DFT-PBEsol run on Al5InTe3Se3, sheet finished: hole mass (harmonic mean over directions) = 2.293 m_e
PBE+D3(BJ) run on Hf2SnPtS8 [P2/m] finished: hole mass (harmonic mean over directions) = 0.638 m_e, shear modulus (Hill average) = 28.55 GPa, Young's modulus (Hill average) = 69.66 GPa, Poisson's ratio (Hill average) = 0.220
BLYP+D3(BJ) run on 15R-SiC [R3m], (0001) plane strained biaxially by +1% finished: hole mass (harmonic mean over directions) = 0.551 m_e; vs experiment: SiC (6H, P63mc): hole mass = 1 m_e (p-type, Hall measurements)
revTPSS run on Al5PAs4 [R3m], biaxially strained by +1% in the (0001) plane, cell otherwise fixed finished: hole mass (harmonic mean over directions) = 0.277 m_e, energy relative to the unstrained cell = 2.531 meV/atom, mean in-plane stress, positive in tension = 1.794 GPa
DFT-PBEsol run on cubic Cs3Sb [Fm-3m], +1.2% uniaxial strain along [110] (remark: doubtful) finished: hole mass (harmonic mean over directions) = 0.621 m_e
DFT-PBE run on TiSiO4 [P63] (remark: doubtful) finished: hole mass (harmonic mean over directions) = 1.673 m_e
BLYP run on KLiH2S2 [P-4m2], at 8 GPa finished: hole mass (harmonic mean over directions) = 1.661 m_e
GLLB-SC run on Hf2GeSiO8 [Cmm2], +1.8% shear deformation between [001] and [100] finished: hole mass (harmonic mean over directions) = 2.261 m_e